DFT results

- cubic AlRu in #221, argon interstitial defect, ground-state configuration, 4 Al and 4 Ru around Ar, gaseous Ar as reservoir: PBEsol on rescaled r2SCAN geometries (remark: not checked against measurements; the small cell strains the interstitial, raising its energy) solution energy without ZPE correction 11.24 eV, energy of solution corrected for zero-point vibrations using r2SCAN frequencies 11.29 eV
- gaseous tris(acetylacetonato)cobalt (Co(acac)3), Co atom (bonded to 6 O), isolated molecule: RPBE ΔSCF on r2SCAN+rVV10 geometries (remark: functionals disagree widely; less sure for a transition metal in a compound) core-level Co 2p3/2 binding-energy shift (relative to Co bonded to 7 C in gaseous CoCp(CO)2) -0.26 eV
- a free-standing (100) film of 6 cation layers cut from antipolar orthorhombic (Pbca) Hf0.5Zr0.5O2, indexed on a 10.0 × 5.2 × 5.1 Å cell, Hf and Zr in alternate planes, in-plane lattice relaxed, with areas as cut, bare: r2SCAN+rVV10 (remark: not checked against measurements; the k-mesh can miss a band edge) ionization energy averaged over both surfaces 7.46 eV, χ (mean of both faces) 3.34 eV, calculated VBM–CBM gap (counting any surface states) 4.11 eV
- reaction [Y(HO$_2$)(H$_2$O)$_6$]²⁺ + HO$_2$⁻ ⇌ [Y(HO$_2$)$_2$(H$_2$O)$_5$]⁺ + H$_2$O in aqueous solution, ligand, in any protonation state: peroxide: PBE0-D3(BJ)/SMD//B3LYP-D4 with 12 explicit outer waters (remark: the same calculation in ωB97M-V/SMD missed its lab check; the method's mean absolute error on like measurements is 2.2 log units) log stability constant (log₁₀ K) at 25 °C 4.1
- GaN, zinc-for-gallium substitution, charge 0, spin 1/2, about Cs symmetry, nucleus: Zn with 4 N at 1.98 to 2.15 Å, part of the defect, 2.15 Å from the atom with the most spin: DD-PBE0 on HSE06 geometries (remark: the isotropic part lacks core polarization) a$_{iso}$(⁶⁷Zn) -41.6 MHz, axial hyperfine parameter b(⁶⁷Zn) (where A∥ = a + 2b) 6.76 MHz
- reactant complex of the gas-phase ligand exchange Rh(acac)3 + BH3 → RhH(acac)2 + BH2OC(CH3)(CHC(CH3)(O)), singlet; acac: acetylacetonate: r2SCAN-D4//ωB97X-D3(BJ) (remark: not checked against measurements) 298 K enthalpy referenced to the isolated reactants -65.4 kJ/mol
- an isolated pair of neutral B and Mo atoms, lowest electronic state found, spin-unrestricted: scalar-relativistic Hartree-Fock (remark: unlike r2SCAN's) net number of unpaired electrons at 0.6 Å 3, net number of unpaired electrons at 0.7 Å 3, net number of unpaired electrons at 0.8 Å 3, net number of unpaired electrons at 1.3 Å 3, net number of unpaired electrons at 1.5 Å 3
- β-Si$_3$N$_4$(0001) with 6.0 OH/nm² and 6.0 NH/nm², reaction O-[C3H9Si]* + Hf(NMe2)4 → O-Hf(NMe2)3* + [C3H9Si]NMe2 (Hf(NMe2)4 = tetrakis(dimethylamido)hafnium) at a full inhibitor layer of (dimethylamino)trimethylsilane (bound by SiMe3(NMe2) + H* → SiC3H9* + C2H7N; 2.0 per nm²), supercell area 1.50 nm², p$_{gas}$ = 10 Pa: transition-state theory on ωB97M-V//r2SCAN+rVV10 (remark: not checked against measurements; from a constrained structure, not a true saddle; the slab has a lower form; with estimated vibrations) common logarithm of the forward reaction rate coefficient (per second, from the adsorbed state) at 250 °C -8.3
- Au in Fm-3m, free-standing 0.87 nm diameter [100] nanowire, 14 atoms per repeat, 300 K, current along the wire: r2SCAN meta-GGA (remark: not checked against measurements; partly reconstructed from the ideal cut) ballistic conductance for a Fermi level shift of -0.2 eV 6.95 G₀, ballistic conductance for a Fermi level shift of -0.1 eV 7.88 G₀, ballistic conductance for a Fermi level shift of +0.1 eV 7.60 G₀, ballistic conductance for a Fermi level shift of +0.2 eV 3.99 G₀
- anatase-type TiO$_2$ containing 2 oxygen vacancies and 4 Ti-site Y for every 8 formula units, most stable arrangement identified, cell fully relaxed at 0 GPa: DFT (PBEsol) (remark: the same calculation in r2SCAN+rVV10 missed its lab check; the rutile cell is probably only metastable; the anatase cell is probably only metastable; the anatase cell is partly reconstructed; these methods wrongly put other TiO2 phases below rutile) E$_{rel}$ (rutile reference) -240.4 meV per formula unit
- metathesis reaction WF$_6$ + Al(CH$_3$)$_2$Cl → WClF$_5$ + Al(CH$_3$)$_2$F in the gas phase: transition-state theory with Eckart tunneling on PBE0-D3(BJ)//ωB97X-D3(BJ) (ωB97X-V for some structures) (remark: not checked against measurements) base-10 logarithm of the limiting high-pressure rate constant k$_∞$ in cm³ molecule⁻¹ s⁻¹ at 100 °C -19.1, base-10 logarithm of the limiting high-pressure rate constant k$_∞$ in cm³ molecule⁻¹ s⁻¹ at 200 °C -18.1, base-10 logarithm of the limiting high-pressure rate constant k$_∞$ in cm³ molecule⁻¹ s⁻¹ at 300 °C -17.5, base-10 logarithm of the limiting high-pressure rate constant k$_∞$ in cm³ molecule⁻¹ s⁻¹ at 400 °C -17.0
- Si–N bond rupture upon H3PO4 attack on the silicon nitride model compound Si(OH)3-NHSi(OH)3 in aqueous media, 3 further explicit waters, etchant at 1 mol/L, associative path: r2SCAN-D4/SMD//B3LYP-D4 (remark: this method missed its lab check; the change with temperature is unreliable; ωB97M-V's Si-N barriers are far below those from measured etch rates) log10 of the Eyring rate constant per bond (s⁻¹) at 80 °C and 1 M etchant 7.2, log10 of the Eyring rate constant per bond (s⁻¹) at 160 °C and 1 M etchant 6.0
- CHC(C)O* → CCO* + CH* on Rh(211) precovered with 16.9 O atoms/nm², surface cell area 1.07 nm²: harmonic transition-state theory on rev-vdW-DF2 (remark: this method missed its lab check on clean surfaces' barriers; the surface itself rearranges; an adsorbed state may be short-lived; the layer rearranges into a lower form than its reference; the layer has a lower arrangement that the search missed; the layer rearranges into a higher form than its reference, and a lower one may exist; may include a further rebuilding of the surface; the layer is metastable) log₁₀(k_−1/s⁻¹), reverse step, per site with θ = 1 for each reacting adsorbate, T = 300 °C -0.5
- Si(100)-(2×1), with one Cl on each dimer atom, then modified (Cl replaced by F: 3.4 per nm²), recoil ejection of F from the surface, kick along the outward normal to the F atom, which has 1 F-Si bond to the surface and lies 0.42 Å below the highest atom, 1.18 nm² cell at 0 K: r2SCAN+rVV10 on r2SCAN geometries (remark: the same calculation in r2SCAN missed its lab check on differences between elements' cohesive energies) vertical dissociation energy for removing a neutral fluorine atom at fixed geometry 5.79 eV
- Cl atom transfer from adsorbed NbCl$_5$ to the Si-terminated NbSi$_2$(10$\bar{1}$2) surface, leaving NbCl$_4$*: harmonic transition-state theory on optB88-vdW//rev-vdW-DF2 (remark: the same calculation in rev-vdW-DF2 missed its lab check on barriers; the surface itself rearranges; it probably has a faster way to split) log10(k$_f$/s⁻¹) at 200 °C 10.5, log10(k$_f$/s⁻¹) at 300 °C 11.0, log10(k$_f$/s⁻¹) at 400 °C 11.3, log₁₀(k_−1/s⁻¹), reverse step, per site with θ = 1 for each reacting adsorbate, T = 300 °C 5.1, reactive sticking coefficient at 300 °C (log10) 0.0
- dimethylaluminium chloride adsorbed on adsorbate-free Pt(111), non-dissociative adsorption, θ = 0.94 nm⁻²: r2SCAN+rVV10 (remark: this method missed its lab check; partly dissociated, with a bond stretched by over 18%) E$_{ads}$ (vs. ½ [AlMe2Cl]2) -2.00 eV